Computed values

Q: What does HSEsol give for HgZnAs4 (Pc, No. 7)?
A: The calculated Eg is 1.26 eV.

Task: estimate the LDA result for BaAgP3 (R-3m, No. 166).
Answer: ΔEf -0.41 eV atom⁻¹